DFT results

Q: What does vdW-DF-cx give for a neutral native ruthenium interstitial (Ru_{i}) in yttrium ruthenium silicide YRuSi in P4/nmm, No. 129 (24-site supercell, all Δμ = 0 relative to the elemental phases) (remark: doubtful: it includes the strain energy of another functional's geometry)?
A: The defect formation energy is 1.16 eV.